SrCa2As2P (Amm2) by TM → ΔH_mix relative to Ca3As2P (P-62m) and Sr3As2P (P-62m) 11.78 meV per atom